compound & space group & case & theory & calculated band gap [eV] \\
\hline
TiTaAl6 & C2/m & (010) surface, 5.7 Å film & DFT-PBEsol & 0.00 \\